[r²SCAN+rVV10] freestanding GaN thin film with (110) surfaces and 10 cation layers derived from the Fm-3m rocksalt structure, clean surface (remark: not checked against measurements; only metastable; rough): ΔE(S→T) = 1.5 eV
[r²SCAN+rVV10] free-standing (011) slab of polar orthorhombic (Pca21) HfO2 with 8 cation layers, pristine surfaces, polar along [001], lateral lattice parameters relaxed, initial cell areas, faces identified by the initial polarization (remark: not checked against measurements; the film left that phase as it relaxed, and what it became depends on the search; rough): ΔE(S→T) = 5.1 eV
[r²SCAN+rVV10] unsupported 6-cation-layer ZrO2 (001) slab cleaved from the centrosymmetric orthorhombic Pbcn phase, Miller indices referred to a 5.0 × 5.6 × 5.2 Å cell, 2 H2O adsorbed per 28 Å² surface cell on each side (remark: not checked against measurements; only metastable; rough): ΔE(S→T) = 5.2 eV
[r²SCAN+rVV10] unsupported (110) nanosheet of 3 cation layers taken from the Pbcn polymorph of TiO2 (isostructural with α-PbO2), indexing cell: 4.5 × 5.5 × 4.9 Å, adsorbates: none (remark: not checked against measurements; rough): ΔE(S→T) = 3.3 eV
[r²SCAN+rVV10] free-standing (001) slab of polar orthorhombic (Pca21) Hf0.5Zr0.5O2 with 4 cation layers, in-plane cell relaxed, areas from the as-cut cell, no adsorbates, polar axis along [001], Hf and Zr on alternating planes, faces identified by the as-cut polarization (remark: not checked against measurements; the film left that phase as it relaxed, and what it became depends on the search; rough): ΔE(S→T) = 5.3 eV